Computed values

Sn2Ge2S3Se5 (P3m1) by r2SCAN+D3(BJ) → unit cell dimension a 3.649 angstrom, lattice parameter c 24.25 angstrom